[rev-vdW-DF2//r2SCAN+rVV10] SiOCH model surface of methylated a-SiO2 (2.8 Si-CH3/nm², 1.4 OH/nm²), bis(ethylcyclopentadienyl)ruthenium adsorbed on a full inhibitor layer of (dimethylamino)trimethylsilane (bound by SiMe3(NMe2) + H* → SiC3H9* + C2H7N; 0.7 per nm²), 1.45 nm² cell (remark: not checked against measurements; one patch of a glass that a learned potential made; the slab may have a lower form): adsorption energy for molecular (undissociated) adsorption, negative if favorable = -0.67 eV
[r2SCAN+rVV10] clean (0001) surface of ruthenium, tetrakis(tert-butoxo)hafnium adsorbed on a full inhibitor layer of (dimethylamino)trimethylsilane (bound by SiMe3(NMe2) → SiC5H14N* + ½ H2; 1.9 per nm²), 1.57 nm² cell (remark: not checked against measurements): adsorption energy for molecular (undissociated) adsorption, negative if favorable = -0.46 eV